Within r2SCAN, La substituting for V in 1T-VSe2 (P-3m1) (1 in 9) is found to have an electronic DOS in a window of about ±0.4 eV centered on the Fermi energy of 0.549 states/eV per atom, a near-E$_F$ spin polarization of 65.00 %, a total spin magnetic moment of the cell of 8.008 Bohr magnetons and a largest on-site spin moment of 1.558 Bohr magnetons.
Within HSE06, Au$_{\mathrm{Pd}}$ (4-fold site) in Y$_2$Pd$_3$RhGe$_4$ (C222) (1 in 9) is found to have an electronic DOS in a window of about ±0.4 eV centered on the Fermi energy of 0.381 states/eV per atom.
Within HSE06, Ba3SrBi2S (Immm) is found to have a formation energy of -1.40 eV/atom.
Within r2SCAN, Ta$_2$Re$_4$W (C2/m) is found to have a mean nearest-neighbour (NN) distance of tungsten for a coordination number of 8 of 2.723 Å and a mean nearest-neighbour (NN) distance of rhenium for a coordination number of 8 of 2.738 Å.
Within PET-OMat-S (machine-learned potential), Mg2Au4CuSn (R-3m) is found to have a formation energy of -0.35 eV/atom.
Within r2SCAN, Zn$_{\mathrm{Zr}}$ in cubic BaZrO$_3$ (Pm$\bar{3}$m) (1 in 8) (remark: doubtful) is found to have a total spin magnetic moment of the cell of 1.845 Bohr magnetons and a largest on-site spin moment of 0.192 Bohr magnetons.
Within HSE12s, a 2D form of HfSTe (P3m1) (3 layers) is found to have a calculated E$_{gap}$ of 0.35 eV.
Within rev-vdW-DF2, HfMo2O8 (P-3m1) is found to have a formation energy of -2.56 eV/atom.
Cd substituting for Fe in FePt2Ni (P4/mmm) (1 in 8) was studied in HSE03, where its electronic DOS in a window of about ±0.4 eV centered on the Fermi energy equals 0.293 states/eV per atom, its near-E$_F$ spin polarization equals -31.04 %, its total spin magnetic moment of the cell equals 39.17 Bohr magnetons and its largest on-site spin moment equals 3.720 Bohr magnetons.
Within r2SCAN+SOC, K substituting for Bi (site 2 of 2) in rhombohedral BaBiO3 (R-3) (1 in 8) is found to have an energy of substitution of 0.24 eV.
A slab cut parallel to the (0001) plane of Ru$_2$Co$_5$ (about 14 Å thick ({111} on the underlying cubic axes), with Ir for the outermost Ru) was studied in MS1, where its vacuum work function equals 5.51 eV.
Within PBEsol, Rb$_4$IrO$_4$ (C2/m) is found to have a lowest Γ-point phonon frequency excluding acoustic modes (imaginary reported as negative) of 73.56 cm-1.